{"formula": "MgZnSe2", "sg": "P-4m2, #115", "case": "point defect Ta(Zn), alloy with an ordered atomic arrangement", "xc": "r2SCAN+rVV10 with HSE06 band edges", "remark": "spin-orbit coupling matters here, and is left out; less sure for a partly filled d or f shell; a charge may not be stable; the host's gap may be too narrow", "transition level above valence band (+1/0) [eV]": 2.75, "transition level below conduction band (+1/0) [eV]": 0.19, "transition level above valence band (0/-1) [eV]": 2.85, "transition level below conduction band (0/-1) [eV]": 0.10}
{"formula": "quartz (silicon(IV) oxide)", "sg": "P3_221, #154", "case": "N(O)-S(O), energetically preferred configuration in each charge state", "xc": "HSE06 hybrid DFT", "remark": "its two charges lie on unlike sites or axes; not checked against measurements", "transition level above valence band (0/-1) [eV]": 3.69, "pressure coefficient of the transition level's height above the valence band (0/-1) [meV/GPa]": 27, "pressure coefficient of the transition level's depth below the conduction band (0/-1) [meV/GPa]": 78}
{"formula": "GaAl7N8", "sg": "Cm, #8", "case": "point defect Mn(i), alloy with an ordered atomic arrangement", "xc": "r2SCAN with HSE06 band edges", "remark": "a lower state may be missing; less sure for a partly filled d or f shell; a charge may not be stable; the host's gap may be too narrow", "transition level above valence band (0/-1) [eV]": 4.96, "transition level below conduction band (0/-1) [eV]": 0.27, "transition level above valence band (-1/-2) [eV]": 5.13, "transition level below conduction band (-1/-2) [eV]": 0.10}
{"formula": "4H-carborundum", "case": "point defect Ru(i), M_tot = 0 μ_B at q = 0, M_tot = 1 μ_B at q = -1", "xc": "DD-r2SCAN", "remark": "one charge is never the lowest (negative U)", "transition level above valence band (0/-1) [eV]": 2.26, "transition level below conduction band (0/-1) [eV]": 1.24}
{"formula": "luzonite Ga3AlAs4", "sg": "P-43m", "case": "Cr on Ga's site, an ordered alloy", "xc": "r2SCAN with HSE06 band edges", "remark": "less sure for a partly filled d or f shell; this method missed its lab check", "transition level above valence band (+1/0) [eV]": 0.37, "transition level below conduction band (+1/0) [eV]": 1.30, "transition level above valence band (0/-1) [eV]": 0.90, "transition level below conduction band (0/-1) [eV]": 0.77}
{"formula": "HfO2", "sg": "Pca21", "case": "N on O's site, on the O site with 3 Hf neighbours at a mean 2.10 Å, net spin 1 μB at charge +2 and 0 μB at charge +1, in a metastable form at charge +1", "xc": "HSE06 hybrid DFT", "transition level above valence band (+2/+1) [eV]": 2.10, "transition level below conduction band (+2/+1) [eV]": 3.99}
{"formula": "bromellite (beryllium monoxide)", "case": "point defect B(Be), spin-polarized, total moment 1 μB at charge state -2 and 0 μB at charge state -3, not the lowest-energy structure but a metastable one at charge state -2", "xc": "HISS", "remark": "one charge is never the lowest (negative U); this method missed its lab check", "transition level above valence band (-2/-3) [eV]": 8.70, "transition level below conduction band (-2/-3) [eV]": 2.14}
{"formula": "substitutional Ti at the W site in a freestanding 2H-WSe2 monolayer under a tensile biaxial strain of 2%", "xc": "r2SCAN+rVV10", "remark": "such values missed their lab check", "transition level above valence band (-1/-2) [eV]": 1.54, "transition level below conduction band (-1/-2) [eV]": -0.09, "transition level relative to the vacuum level (-1/-2) [eV]": -3.89}